{"formula": "amorphous In-Ga-Zn-O (In:Ga:Zn = 3:2:1)", "case": "O atom (bonded to 2 In and 1 Ga at 1.85 to 2.19 Å), pristine structure from quench run 4", "xc": "LAK on r2SCAN geometries", "remark": "such values missed their lab check; a learned potential made the glass", "quadrupole coupling C_Q of ¹⁷O [MHz]": 4.16}
{"formula": "indium gallium oxide (amorphous, 1 In per 1 Ga)", "case": "In atom (bonded to 6 O; 3.52 Å from the defect) at an O vacancy holding two H (charge +2; as one H on metal and a hydroxyl; the missing O was bonded to 3 In and 1 Ga; nearest metals In at 2.0 Å, In at 2.2 Å, Ga at 2.4 Å, In at 2.8 Å and In at 3.8 Å)", "xc": "r²SCAN", "remark": "such values missed their lab check, which had only other elements; a learned potential made the glass", "quadrupole coupling C_Q of ¹¹⁵In [MHz]": -98, "field-gradient asymmetry η": 0.16}
{"formula": "indium zinc oxide (amorphous, 1 In per 3 Zn)", "case": "O atom (bonded to 2 In and 2 Zn; 3.93 Å from the defect) at interstitial H (charge +1; as a hydroxyl; nearest metals Zn at 2.4 Å, Zn at 2.4 Å, Zn at 2.6 Å, In at 2.6 Å and In at 2.9 Å)", "xc": "HSE06 on r2SCAN geometries", "remark": "such values missed their lab check; a learned potential made the glass", "quadrupole coupling C_Q of ¹⁷O [MHz]": 2.46}
{"formula": "non-crystalline Ta₂O₅ carrying 4.7 OH per nm² of surface", "case": "surface Ta atom (bonded to 5 O, and to N of the adsorbate; 3.8 Å below the adsorbate-free surface's top heavy atom) beside intact adsorbed aniline, adsorbed at an areal density of 0.79/nm²", "xc": "PBEsol ΔSCF on r2SCAN+rVV10 geometries", "remark": "its lab check passed, but had no case like this; one small patch, and a learned potential made the glass; the surface is metastable, as it has a lower form; less sure for a transition metal in a compound", "core-level Ta 4f7/2 binding-energy shift (relative to the substrate's own line) [eV]": -0.29}
{"formula": "beta-Si₃N₄", "case": "C-for-Si substitution, total magnetic moment 1 μB for q = +1 and 0 μB for q = 0", "xc": "DD-r2SCAN", "mass-weighted displacement ΔQ between the charge states (+1/0) [amu^½ Å]": 3.90, "largest displacement of an atom between the charge states (+1/0) [Å]": 0.68}
{"formula": "Ir(111) with a quarter monolayer of O adsorbed at fcc hollows in a (2×2) pattern", "case": "intact adsorbed (1,5-cyclooctadiene)(ethylcyclopentadienyl)iridium, adsorbed at an areal density of 0.98/nm²", "xc": "r2SCAN on r2SCAN+rVV10 geometries", "work function with the adsorbate [eV]": 3.83}
{"formula": "wurtzite AlN", "sg": "P6₃mc", "case": "C-for-Al substitution, spin state with total moment 1 μB for defect charge -2 and 0 μB for defect charge -3, metastable form of the defect at charge -3", "xc": "r²SCAN", "remark": "it has rearranged away from the named sites; one charge is never the lowest (negative U); one vibration describes it poorly; such barriers missed their lab check, and real ones can be far lower", "classical capture barrier from the configuration-coordinate curves (electron capture at charge -2) [eV]": 0.76, "Marcus capture barrier (electron capture at charge -2) [eV]": 0.26, "Marcus capture barrier (hole capture at charge -3) [eV]": 1.64}
{"formula": "amorphous HfO₂ surface with F at an areal density of 6.7 atoms/nm²", "case": "Cl atom (bonded to Si; one of 3 alike) of intact adsorbed SiCl4, adsorbed at an areal density of 0.84/nm²", "xc": "HSE06 ΔSCF on r2SCAN+rVV10 geometries", "remark": "its lab check passed, but had no case like this; one small patch, and a learned potential made the glass; the surface is metastable, as it has a lower form; at best metastable, as a reacted form is lower", "core-level Cl 2p3/2 binding energy (from the vacuum level of the adsorbate-free surface, calibrated to one measured line) [eV]": 206.68}